DFT results

| Formula | System | Functional | Remark | Lu segregation energy relative to the film centre, negative when favourable [eV per Lu] |
|---|---|---|---|---|
| a free-standing (100) film of 6 cation layers cut from polar orthorhombic (Pca21) HfO2 | polar axis c, 1×2 cell, bare, doped with 2 Lu for Hf and 1 O vacancy per 51 Å² cell, dopants in the second cation layer | one-shot HSE06 on r2SCAN+rVV10 orbitals and geometries | the same calculation in r2SCAN+rVV10 missed its lab check; the doped film is only metastable with the dopants in the middle; includes a rearrangement of a face with the dopants in the middle | -0.136 |
| isolated TiO2(101) slab of 6 cation layers cleaved from bulk anatase (I41/amd) | 2×1, no adsorbates, 2 Lu_Ti + 1 V_O / 39 Å², dopants in the outermost cation layer | PBEsol on r2SCAN+rVV10 geometries | the same calculation in r2SCAN+rVV10 missed its lab check | -0.038 |